DFT results

Se4 Y2 Zn1 (space group Fd-3m, no. 227), Zn antisite on the Se site
functional: r2SCAN+rVV10 with HSE06 band edges
(2+/+) thermodynamic transition level above the valence band edge: 1.00 eV
(2+/+) thermodynamic transition level below the conduction band edge: 0.06 eV
(+/0) thermodynamic transition level above the valence band edge: 1.04 eV
donor ionization energy (+/0): 0.01 eV

Co1 Ni3 Si8(111) surface (space group Pm-3m, no. 221), outermost layer 4 Si, subsurface CoNi3
functional: r2SCAN
outward relaxation of surface Si atoms relative to the slab center: -0.10 Å

Ag1 Cu1 Ga2 O4 (space group P-6m2, no. 187), Ga monovacancy, at the allowed chemical potentials that minimize its formation energy
functional: r2SCAN with HSE06 band edges
remark: further charges may be stable
E_form at the VBM (q = -2): 5.55 eV
E_form at the VBM (q = -3): 6.21 eV

geikielite (magnesium titanate), (01-12) face, outermost layer O, subsurface O and MgTi, from the bulk band edges
functional: HSE06
electron affinity: 2.32 eV